β-Si3N4(0001) with 6.0 F and 6.0 NH per nm², ligand transfer F* + AlCl3 → Cl* + AlFCl2, which hands Cl to a top Si atom (originally bonded to 3 N and 1 F), 1.50 nm² cell by r2SCAN+rVV10 -> new Cl–Si bond length in the product 2.07 angstrom